crystal & space group & case & method & c-axis lattice thermal conductivity at 300 K (BTE, PBEsol) [W/(m K)] \\
\hline
Cd2AsI & Pna21, orthorhombic & temperature: 300 & PBEsol & 0.52 \\
KNiIO6 & P312 & temperature: 300, grain: 50 & PBEsol & 1.26 \\